Computed values

Q: What does HSE06 give for RuTlF6 in R-3m?
A: The computed band gap E_g is 2.45 eV.

Q: What does HSE12 give for the (010) face of BaZnO2 (barium zincate) in Pna2_1 (3.7 Å thick film)?
A: The computed band gap E_g is 3.77 eV.

Q: What does HISS give for Al3PAs2 in C2?
A: The computed band gap E_g is 2.28 eV.

Task: estimate the HSEsol result for the (010) face of La3Rh2In3 in C2/m (7.2 Å thick film).
Answer: computed band gap E_g 0.00 eV

Q: What does HISS give for Zr2TaGe2 in P4/mbm?
A: The computed band gap E_g is 0.00 eV.

Task: estimate the HSE06 result for In5GaP2Sb4 in Cm.
Answer: computed band gap E_g 0.17 eV

Q: What does PBEsol give for HfNb2WSi2 in Fmm2?
A: The computed band gap E_g is 0.00 eV.

Q: What does N12 give for Cs2LaRuO6 in I4/mmm?
A: The computed band gap E_g is 0.00 eV.

Task: estimate the HSE06 result for the (110) face of Au5Ga2Ge2 in C2/m (10.5 Å thick film).
Answer: computed band gap E_g 0.00 eV

Q: What does r2SCAN+D3(BJ)+SOC give for the (11-20) face of Ga4NP2As in P3m1 (9.3 Å thick film) (remark: doubtful: the cells may differ in a second way, such as a distortion that only some of them made, so their differences needn't come from the stated change)?
A: The computed band gap E_g is 1.38 eV.

Q: What does LDA give for the (100) face of Y3Cu2 in Cmmm (8.9 Å thick film)?
A: The computed band gap E_g is 0.00 eV.

Task: estimate the HSE06 result for the (100) face of Pd3In2As in Cmc2_1 (5.8 Å thick film).
Answer: computed band gap E_g 0.00 eV